Calculated properties

## clean Si(111)-2×2 with adatoms, band of the Si-P stretch of PH2 bonded to Si (mixed with the motion of the slab's own bonds; one mode per cell) at the reacting site after the step PH3(g) → PH2* + H* (at an adatom and the nearest rest atom (bare Si and bare Si)), 1.5 nm² surface cell
PBEsol results
remark: the product may have lower forms
mean length of the stretching bonds: 2.271 Å

## β-Si$_3$N$_4$(0001) with 6.0 NH$_2$/nm² and 6.0 NH/nm², band of the symmetric N-H stretch of weakly hydrogen-bonded NH2 bonded to Si (3 modes per cell) at the reacting site after the step N-H* + SiMe3(NMe2) → N-SiMe2(NMe2)* + CH4, 1.5 nm² surface cell
rev-vdW-DF2 results
remark: the product may have lower forms
mean length of the stretching bonds: 1.022 Å